Calculated properties

cubic Hf7SiO16 [No. 216]; DFT (r2SCAN); volumetric mass density 9.85 g/cc; E_compound − E_competing phases 89 meV atom⁻¹; atomisation energy per atom 7.57 eV per atom
tetragonal BaPt3Si [No. 99]; DFT (PBEsol); compression modulus 136 GPa
orthorhombic PbZrS3 [No. 62], temperature: 300; r2SCAN+rVV10; κL along the highest-κ direction at 300 K (r2SCAN, BTE) 1.40 W m-1 K-1; isotopically pure average lattice thermal conductivity at 300 K (r2SCAN, BTE) 1.34 W m-1 K-1; Γ_4ph/Γ_total of heat-carrying phonons at 300 K (r2SCAN, BTE) 23.1 %; thermal-conductivity-weighted median phonon mean free path at 300 K from r2SCAN BTE calculations 3.6 nm; BTE-calculated LTC along the a axis at 300 K using r2SCAN 1.40 W m-1 K-1; κ_lat,b (300 K, BTE, r2SCAN) 1.27 W m-1 K-1
Ga2AlP3 [P63mc]; DFT (r2SCAN); volumetric mass density 3.52 g/cc; E_compound − E_competing phases 4 meV atom⁻¹; atomisation energy per atom 3.83 eV per atom
tetragonal ZnBe2Se3 [No. 119], temperature: 300, grain: 20; r2SCAN+rVV10; c-axis κ_lat at 300 K from first-principles Boltzmann transport (r²SCAN) 14.97 W m-1 K-1
WSiO5 [Pnma], (301) surface; DFT (r2SCAN) (remark: perhaps lowered by a distortion); surface formation energy 1.90 J/m²
triclinic perovskite bismuth nickelate; Boltzmann equation in r2SCAN+U (remark: without scattering by spins); lattice thermal conductivity anisotropy κ_max/κ_min at 300 K (r2SCAN+U, BTE) 1.47; minimum over directions of the lattice thermal conductivity κl at 300 K from Boltzmann transport using r2SCAN with a Hubbard U correction 2.62 W m-1 K-1; r2SCAN+U direction-averaged lattice thermal conductivity κL at 300 K 3.18 W m-1 K-1
monoclinic niobium disulfide [No. 12]; r2SCAN+rVV10; charge-current spin polarization Pj (majority spin positive) 0.00 %; Fermi velocity (RMS average) 3.06 10⁵ m/s; smallest unscreened plasma frequency for any polarisation direction 1.15 eV; ρλ figure of merit 30.2 10⁻¹⁶ Ω m²; resistivity–mean free path product along the most favorable axis 15.6 10⁻¹⁶ Ω m²; worst-axis ρλ product 93.2 10⁻¹⁶ Ω m²
tetragonal NaLiTlSb [No. 129]; DFT (r2SCAN); V/N 24.4 Å³/atom
PdSeS [P212121], (001) surface; r2SCAN+rVV10; surface formation energy 0.24 J/m²
orthorhombic Zn2MnS3 [No. 44]; DFT (r2SCAN); volumetric mass density 3.86 g/cc; E_compound − E_competing phases 13 meV atom⁻¹; atomisation energy per atom 3.51 eV per atom
tetragonal copper cobaltite (013) surface [No. 141]; DFT (r2SCAN) (remark: may be polar); surface formation energy 1.55 J/m²
HgCd3GeTe6 [C2]; DFT (r2SCAN); κL along the highest-κ direction at 300 K (r2SCAN, BTE) 1.21 W m-1 K-1
rhombohedral In3HfO6 [No. 148]; r2SCAN, from the optical spectrum; conduction-electron plasma energy 2.26 eV
monoclinic ordered Sr2.5Ca0.5SnSe2S2 [No. 8]; r2SCAN+rVV10; compression modulus 45 GPa
CoV2Se4 [C2/m]; Boltzmann equation in r2SCAN (remark: without scattering by spins); max-to-min anisotropy ratio of the phonon thermal conductivity at 300 K from r²SCAN BTE calculations 1.58; lattice contribution to the thermal conductivity along the least conducting axis at 300 K, calculated by solving the BTE with the r²SCAN functional 2.70 W m-1 K-1; r2SCAN direction-averaged lattice thermal conductivity κL at 300 K 3.6 W m-1 K-1
alpha-bismuth ferrite; r2SCAN+U+rVV10; formation energy -1.55 eV per atom
tetragonal Cd4Mn5SbTe8 [No. 119]; r2SCAN+rVV10; magnetization M 0.78 Bohr magnetons per atom
triclinic Li2Cd3SiTe3S3 [No. 1]; DFT (r2SCAN); V/N 26.1 Å³/atom
Sc3GaO6 [R-3], (21-31) surface; DFT (r2SCAN); surface formation energy 1.40 J/m²
orthorhombic Cu6Zn6Al [No. 42]; DFT (r2SCAN); formation energy -0.13 eV per atom
orthorhombic Na2CaNb4O8 [No. 64]; hybrid DFT (HSE06); computed minimum direct band gap 2.26 eV; volumetric mass density 5.60 g/cc; E_compound − E_competing phases 29 meV atom⁻¹
monoclinic Mg5Hf9N14 (10-1) surface [No. 12]; DFT (r2SCAN); surface formation energy 1.47 J/m²
rhombohedral Si4BC4P (11-20) surface [No. 160]; DFT (r2SCAN); surface formation energy 3.01 J/m²
cubic Cu3Ge5P6 [No. 217]; DFT (r2SCAN); V/N 17.8 Å³/atom
tetragonal W29Si40Bi8As2 [No. 123], gap: HSE06, wavelength: 365, period: 100, width: 30, height: 150; r2SCAN, with independent particles; refractive index n of the film at 365 nm 3.27; Im(ñ) of the film at 365 nm 2.17
rhombohedral HgSn2Se3 [No. 160]; HSEsol; V/N 27.5 Å³/atom
rhombohedral CoAuO2 [No. 166]; DFT (PBEsol); rigidity modulus 69 GPa; E 187 GPa
triclinic Ge5As4P25 [No. 2], gap: HSE06, wavelength: 589, thickness: 500; an independent-particle absorption spectrum (r2SCAN+rVV10, shifted to HSE06's gap); computed offset of the absorption edge above Eg 0.06 eV; refractive index n (λ = 589 nm) 3.66; birefringence at a wavelength of 589 nm 0.373
Ni3Ga3Si4 [Im-3m], (110) surface, no spin; DFT (r2SCAN); surface formation energy 1.08 J/m²
orthorhombic InSi2P [No. 31]; r2SCANh; formation energy -0.16 eV per atom
WRh [P4/mmm], (101) surface; DFT (r2SCAN); surface formation energy 2.82 J/m²